We ran r2SCAN+rVV10 on La4SnSiTe2 [P2/m] and found that its plasma frequency is 1.10 eV, its root-mean-square Fermi velocity is 3.44 ×10⁵ m/s, its resistivity–mean free path product (ρλ) is 151 ×10⁻¹⁶ Ω m², its ħω_p,min is 0.98 eV, its largest principal plasma frequency is 1.21 eV and its resistivity × MFP along the best axis is 136 ×10⁻¹⁶ Ω m².